- tetragonal YAu6Si2 [P4/mmm]: r²SCAN with the coupling to phonons electronic heat capacity coefficient γel (r2SCAN functional) 10.09 mJ/(mol K²)
- triclinic LuMoO4 [P-1], temperature: 300: Boltzmann equation in r²SCAN Tr(κL)/3 (r2SCAN, T = 300 K) 7.76 W m⁻¹ K⁻¹, worst-direction phonon thermal conductivity kph at 300 K (Boltzmann transport, r2SCAN) 5.57 W m⁻¹ K⁻¹, ratio of maximum to minimum directional lattice thermal conductivity at 300 K from the Boltzmann transport equation with the r2SCAN functional 1.76, r2SCAN BTE mode-averaged phonon linewidth normalized by frequency at 300 K 1.60 %, off-diagonal fraction κOD/κL at 300 K (BTE, r2SCAN) 3.18 %